Calculated properties

NbP (I41md), (110) surface, 5.9 Å film
functional: LDA
remark: doubtful: it includes the strain energy of another functional's geometry
γ_surf: 2.60 J/m^2

fcc Cu, (110) facet, 3.8 Å slab
functional: LDA (VWN)
remark: doubtful: it includes the strain energy of another functional's geometry
γ_surf: 2.12 J/m^2
experiment: Cu (Fm-3m): mean surface energy = 1.72 J/m² (at melting point)